Simulation summary

RPBE on r2SCAN geometries run on HfC (hafnium(IV) carbide) (Fm-3m), interstitial Fe (Fe_{i}) diffusion (remark: not checked against measurements) finished: 3D migration barrier = 1.09 eV, transition-state solution energy of Fe, highest saddle, vs. elemental bulk Fe = 7.04 eV
r2SCAN+rVV10//rev-vdW-DF2 run on deposition reaction TiF4 + 6 SiH3Cl → TiSi2 + SiF4 + 3 SiH2Cl2 + 6 H2 (solid TiSi2, all other species gaseous) (remark: this method missed its lab check, putting depositions too far uphill) finished: ΔE_rxn (electronic) = -1.88 eV, Gibbs reaction energy at 200 °C, all gases at 1 bar each = -3.16 eV, Gibbs reaction energy at 300 °C, all gases at 1 bar each = -3.39 eV, Gibbs reaction energy at 400 °C, all gases at 1 bar each = -3.64 eV
ωB97M-V/SMD//B3LYP-D4 with 12 explicit outer waters run on reaction [WO3(OH)]⁻(aq) + C3H6O3(aq) ⇌ [WO2(C3H4O3)(OH)(H2O)]⁻(aq), ligand, in any protonation state: L-lactate (remark: not checked against measurements, and ωB97M-V/SMD's mean absolute error on binding constants is 2.5 log units) finished: base-10 logarithm of the equilibrium constant at 25 °C = 10.2, ΔG° of reaction at 25 °C = -58.5 kJ mol⁻¹
RPBE on r2SCAN geometries run on added Hf atom in a-Ru50Zr50, inserted into the largest voids, then relaxed, average over sites (remark: the same calculation in r2SCAN missed its lab check; a learned potential made the glass; other atoms move most in some hops; single hops understate the barrier to diffusion) finished: lowest hopping barrier (single jump) = 1.19 eV
r2SCAN on HSE06 geometries run on cubic yttrium sesquioxide (Ia-3), N on the O site next to a vacancy on the O sublattice, charge 0, spin 1/2, about C1 symmetry, nucleus: Y with 4 O at 2.19 to 2.38 Å and 1 N at 2.20 Å, 3.71 Å from the atom with the most spin (remark: hardly checked against measurements for such a metal; the orbital term is left out, and may be large; the isotropic part lacks core polarization) finished: isotropic hyperfine constant a of yttrium-89 = -14.6 MHz, axial component b of the ⁸⁹Y hyperfine tensor (where A∥ = a + 2b) = -4.06 MHz
RPBE//r2SCAN+rVV10 run on O/ZrN(100) with 28.6 O atoms nm⁻² adsorbed on the originally clean surface, removal of one surface atom as ZrO2(g), 0.84 nm² supercell (remark: not checked against measurements; a rebuilt layer, which a real surface needn't reach; an upper bound; its electronic state is in doubt; the slab may be too thin) finished: E_rem, lowest value among the sites found, any ligands sourced from the surface = 7.66 eV
LC-ωPBE-D3(BJ)/SMD//B3LYP-D4 run on aqueous cleavage of the In-O bond of In(OH)2(H2O)-OGa(OH)2(H2O) (a cluster model of an oxide of In, Ga, Zn or Sn, such as IGZO or ITO) by HF with H3O⁺, 1 M pre-complexed etchant, +3 explicit H2O, new metal-ligand bond forms first (remark: this method missed its lab check; includes the metal's uptake of water; the metal may hold too few waters; forms with a further bridge, which can be much lower, were left out) finished: Gibbs free energy change ΔG on going from the separated reactants to the second TS (In–O scission) at 25 °C = -71.2 kJ mol⁻¹
r2SCAN on HSE06 geometries run on GaP (gallium monophosphide), P-on-Ga antisite defect, charge +1, spin 1/2, about C3v symmetry, nucleus: P with 1 P at 2.25 Å and 3 Ga at 2.39 to 2.43 Å, 3.92 Å from the atom with the most spin, mean of 3 alike finished: spin density integrated over the atom's Voronoi cell = 0.062 electrons
HSE run on hydrogen interstitial defect in a-In-Sn-O, In/Sn = 9/1, 153-atom supercell, sample 2 (remark: a learned potential made the glass; not checked against measurements; the RPA puts such levels lower in energy; the trap may ionise in a larger cell) finished: E_c − E(+1/-1), lowest-energy site for each charge state = -1.12 eV
DFT-LDA run on polar orthorhombic (Pca21) HfO2 with Y on 6.25% of the cation sites and compensating vacancies on 1.56% of the O sites, clamped to the polar phase's (001) plane at +1% biaxial strain, in its own lowest orientation, one quasi-random Hf30Y2O63 cell (remark: not checked against measurements) finished: min(a_pc, b_pc, c_pc) = 4.967 Å, pseudocubic lattice parameter b_pc, with a_pc ≤ b_pc ≤ c_pc = 5.042 Å, longest pseudocubic axis = 5.246 Å
r2SCAN+rVV10 run on α-AlF3(01-12) with one extra AlF3 formula unit, reaction Al* + 3 F* + 3 Htfac(g) → Al(tfac)3(g) + 3 HF(g) (tfac = trifluoroacetylacetonate) at the added Al atom (originally bonded to 5 F), 1.92 nm² supercell (remark: this method missed its lab check on which materials etch) finished: overall reaction energy per removed atom = 2.15 eV
r2SCAN+rVV10 run on B3-type AlN with cation-site occupancies of 12.5% Ga and 12.5% Gd, stress-free, Al36Ga6Gd6N48 SQS supercell, one configuration finished: mean Bader net atomic charge on aluminum = 2.48 e, mean Bader net atomic charge on gadolinium = 1.85 e, mean Bader net atomic charge on gallium = 1.60 e, mean Bader net atomic charge on nitrogen = -2.29 e